Calculated properties

When Ag1 Dy1 Sb2 (P4/nmm) is calculated with r²SCAN, the density of electronic states g(E) within roughly 0.2 eV on either side of the Fermi level is 0.892 states/eV per atom, the spin polarization near the Fermi level is -65.18 % and the largest local spin magnetic moment μ_spin is 4.799 Bohr magnetons.

When a 2D sheet of niobium(IV) sulfide (R3̄m) (1 monolayer) is calculated with r2SCAN+rVV10, the work function is 5.41 eV.

When a neutral W vacancy in TiWMoAl (F-43m) (32-atom cell) is calculated with r²SCAN, the average outward displacement of the defect's nearest neighbors is -0.035 Å and the maximum displacement of a host atom from its unrelaxed position is 0.134 Å.

We ran r²SCAN on Hg5 S1 Se1 Te3 (Cm) and found that its cell parameter a is 7.816 Å, its unit-cell edge length b is 4.513 Å and its c-axis length is 18.59 Å.

When an antimony-for-phosphorus substitution (SbP) in copper selenophosphate (I4̄2m) (1-in-5 replacement) is calculated with GGA-PBEsol, the computed energy gap between occupied and unoccupied states is 0.000 eV.

We ran HSE on V18Cu2NiP3 (P3) and found that its density of electronic states g(E) within roughly 0.4 eV on either side of the Fermi level is 0.740 states/eV per atom.

When the Cs2 F4 O2 Te1(010) surface (C2/m) (film 9.4 angstroms in thickness) is calculated with r2SCAN+D4 (remark: doubtful: it includes the strain energy of another functional's geometry), the surface energy per unit area is 0.30 J/m².

We ran GGA-PBEsol on Ti2PtAl3 (P63/mmc) and found that its C13 is 93.39 GPa, its C33 is 287.5 GPa, its C44 is 90.92 GPa, its largest local spin magnetic moment μ_spin is 0.176 Bohr magnetons, its Poisson's ratio from the Hill-averaged bulk and shear moduli is 0.240 and its polycrystalline longitudinal elastic wave velocity vl is 6.327 km/s.

We ran r2SCAN+rVV10 on the (100) surface of MgPtGa3 (I4mm) (7.6 Å film) (remark: doubtful: it includes the strain energy of another functional's geometry) and found that its surface energy per unit area is 1.12 J/m².

We ran HSE on the Ga1 Mg1 Sc1(101̄0) surface (P6₃/mmc) (film 8.2 angstroms in thickness) and found that its work function is 3.88 eV.

When Ga1 In1 S4 Sr1 (I222) is calculated with HSE, the median of the optical transition energies is 7.280 eV and the enthalpy of mixing ΔH_mix from the I422 end members SrIn₂S₄ and SrGa₂S₄ is 2.552 meV atom⁻¹.

We ran PET-OMat-S (machine-learned potential) on the Fe6 V7(101̄1) surface (R3̄m) (film 4.0 angstroms in thickness) and found that its surface energy per unit area is 2.82 J/m².

We ran TM on a scandium-for-titanium substitution (Sc_Ti) in Ti1 V5 W2 (I4/mmm) (1-in-4 replacement) (remark: doubtful: it includes the strain energy of another functional's geometry) and found that its substitution energy E_sub is 1.11 eV.

When I substituting for Cl in cubic perovskite TlMnCl3 (Pm-3m) (1 in 18) is calculated with r2SCAN+rVV10, the cell spin magnetic moment is 0.000 Bohr magnetons and the largest local spin magnetic moment μ_spin is 4.513 Bohr magnetons.

When Co6 Mg1 P4 (P6̄m2) is calculated with r2SCAN-L, the density of electronic states g(E) within roughly 0.4 eV on either side of the Fermi level is 0.582 states/eV per atom.

We ran LDA on F2 H1 Tl1 (I4/mcm) and found that its orientationally averaged effective hole mass (harmonic average) is 1.172 m_e.

When neutral antisite cobalt on the phosphorus sublattice (CoP) (next to 9 Co) in Co12 Nb2 P7 (P6̄) (42-atom supercell, referenced to the pure elements) is calculated with MACE-MPA-0 (machine-learned potential), the formation energy is 2.81 eV.

We ran TASK on Co3 Ir1 Zr2 (R3̄m) and found that its density of electronic states g(E) within roughly 0.4 eV on either side of the Fermi level is 1.114 states/eV per atom.

We ran HSE on a neutral native strontium interstitial (Srᵢ) in Au1 N1 Sr6 (C2/m) (periodic cell with 32 atoms) and found that its density of electronic states g(E) within roughly 0.4 eV on either side of the Fermi level is 0.618 states/eV per atom.

We ran GGA-PBEsol on a nickel-for-tin substitution (NiSn) in Rh1 Sn2 (I4/mcm) (1-in-16 replacement) (remark: doubtful) and found that its substitution energy E_sub is 1.51 eV.

When the neutral selenium vacancy (VSe) (site 1 of 2) in manganese monoselenide (R3̄m) (periodic cell with 24 atoms) is calculated with MS1 (remark: not the ground state), the density of electronic states g(E) within roughly 0.4 eV on either side of the Fermi level is 0.635 states/eV per atom, the spin polarization near the Fermi level is -3.53 %, the cell spin magnetic moment is 51.32 Bohr magnetons and the largest local spin magnetic moment μ_spin is 4.270 Bohr magnetons.

We ran GGA-PBEsol on a lithium-for-cobalt substitution (LiCo) in Co1 Ti1 (Pm3̄m) (1-in-16 replacement) and found that its cell parameter a is 2.944 Å, its average distance from the impurity site to the 8 nearest atoms is 2.575 Å and its relative change in volume per atom is 0.353 %.

When a thin (100)-oriented layer of Al1 Mn2 Si1 (approximately 8 Å thick, indexed in the unit cell of the ordered structure) is calculated with GGA-PBEsol, the cell parameter a is 3.728 Å, the unit-cell edge length b is 6.825 Å, the average nearest-neighbor distance ⟨dNN⟩ is 2.492 Å and the vertical height h between the lowest and highest atoms is 6.054 Å.

We ran r²SCAN on the neutral rubidium vacancy (VRb) (17-fold site) in As1 H1 Rb2 Zn1 (P2₁/m) (periodic cell with 30 atoms) and found that its cell spin magnetic moment is 1 Bohr magnetons and its largest local spin magnetic moment μ_spin is 0.116 Bohr magnetons.